TiAsPS6 [R3] by SCAN0 (remark: doubtful: it includes the strain energy of another functional's geometry) => mixing energy relative to TiP$_{2}$S$_{6}$ and TiAs$_{2}$S$_{6}$ in the R3 structure 5.446 meV/atom